the gas-phase dissociation Fe(OH)(Me-amd) → Fe(OH) + Me-amd (Me-amd: N,N'-dimethylacetamidinato) was studied in r2SCAN-D4//ωB97X-D3(BJ) (remark: not checked against measurements; a ground state's spin is unsure), where its energy required to break the bond at T = 0 K equals 3.94 eV. the gas-phase dissociation Zr(OtBu)2 → Zr(OtBu) + OtBu was studied in B2GP-PLYP-D3(BJ)//ωB97X-D3(BJ) (remark: not checked against measurements; spin-contaminated), where its energy required to break the bond at T = 0 K equals 5.14 eV.